{"formula": "Ga5Ge2 (gallium germanide)", "sg": "C2/m", "xc": "r²SCAN", "mass density [g/cm³]": 4.77, "E_compound − E_competing phases [meV per atom]": 19, "E_coh [eV atom⁻¹]": 3.12}
{"formula": "ScHf2N (scandium hafnium nitride)", "sg": "C2/m", "xc": "r²SCAN", "mass density [g/cm³]": 10.17, "E_compound − E_competing phases [meV per atom]": 16, "E_coh [eV atom⁻¹]": 6.47, "N(E_F) [per eV per atom]": 0.41}
{"formula": "TiSnWO7 (titanium tin tungsten oxide)", "sg": "C2", "xc": "r²SCAN+rVV10", "mass density [g/cm³]": 6.74, "E_compound − E_competing phases [meV per atom]": 35, "E_coh [eV atom⁻¹]": 6.17}
{"formula": "YGaMoO6 (yttrium gallium molybdenum oxide)", "sg": "P21", "xc": "r²SCAN", "mass density [g/cm³]": 4.84, "E_coh [eV atom⁻¹]": 5.90}